Calculated properties

When the (11-20) surface of TaSiC2 (R3m) (8.0 Å film) is calculated with DFT-PBE, the E_vac − EF is 4.11 eV.